DFT-r2SCAN gives Co3Rh2 [Immm] a ħω_p (intraband, unscreened) of 6.15 eV, a smallest eigenvalue of the unscreened plasma frequency tensor of 5.37 eV, a quasi-static Q$_{LSPR}$ (−ε$_{1}$/ε$_{2}$) at 633 nm of 0.34, an α$_{s}$ (opaque sample) of 30 %, a T$_{vis}$ of a 10 nm film of 15 % and a spectral extent of optical hyperbolicity of 0.00 eV.

DFT-r2SCAN predicts that CoRhAs [F$\bar{4}$3m, cubic] has a partial DOS of Co 3d states at E$_{F}$ per eV and Co atom of 0.60, a partial DOS of Rh 4d states at E$_{F}$ per eV and Rh atom of 0.30, a partial DOS of As 4s states at E$_{F}$ per eV and As atom of 0.028 and a partial DOS of As 4p states at E$_{F}$ per eV and As atom of 0.17.

r²SCAN + spin-orbit coupling gives Sn$_{2}$OClF [Cmme, orthorhombic] a spin-splitting energy ΔE (VB) of 0.00 meV, a coefficient α of the SOC-induced valence-band spin splitting of 0.00 eV Å, a spin splitting of the conduction band of 0.00 meV and a coefficient α of the linear-in-k spin splitting in the conduction band of 0.00 eV Å.

r²SCAN+rVV10 shifted to the HSE06 gap gives Cs$_{6}$Po$_{2}$Se [Immm, orthorhombic] a static refractive index n(0) of 1.96, a clamped-ion dielectric permittivity ε(∞) of 3.83, an optical constant n at 589 nm of 2.11, a static electronic birefringence of 0.005, a birefringence at a wavelength of 589 nm of 0.004 and an energy at which direct absorption first reaches 1 per micrometre of 2.74 eV.

r²SCAN+rVV10 gives BaLaMnTe4 [P21/m] a m$_{e}$* along b of 0.054 m₀, an electron effective mass along a direction 5° from [001] of 12 m₀ and an effective mass of electrons at an angle of 5° to the normal of the (100) plane of 37 m₀.

DFT-r2SCAN predicts that SrAuSn$_{2}$ [P2$_{1}$/m, monoclinic] has a ħω_p (intraband, unscreened) of 4.09 eV, a smallest eigenvalue of the unscreened plasma frequency tensor of 2.30 eV, a first (lowest) plasmon energy of 11.86 eV, an α$_{s}$ (opaque sample) of 45 %, a T$_{vis}$ of a 10 nm film of 28 % and a spectral extent of optical hyperbolicity of 0.00 eV.

DFT-r2SCAN gives Ag$_{2}$Au$_{8}$Zn$_{3}$ [Cmmm, orthorhombic] a reflectance at a wavelength of 450 nm of 62 %, a reflectance at a wavelength of 550 nm of 76 %, a reflectance at a wavelength of 633 nm of 80 % and a reflectance at a wavelength of 650 nm of 81 %.

r²SCAN shifted to the HSE06 gap predicts that Ba$_{2}$Pd(PO$_{4}$)$_{2}$ [C2/m, monoclinic] has a static refractive index n(0) of 1.70, a clamped-ion dielectric permittivity ε(∞) of 2.90, an optical constant n at 589 nm of 1.73, a static electronic birefringence of 0.088, a birefringence at a wavelength of 589 nm of 0.102 and an Abbe number V$_{d}$ of 40.